{"compound": "α-alumina", "space_group": "R3̄c", "system": "Ru in an interstitial position, charge -1, spin 1/2, about C1 symmetry, nucleus: Ru with 4 O at 2.01 to 2.52 Å and 3 Al at 2.19 to 2.28 Å, part of the defect and with the most spin", "method": "r²SCAN on HSE06 geometries", "remark": "not checked against measurements; this charge is never the stable one", "e²Qq/h for ¹⁰¹Ru [MHz]": -148}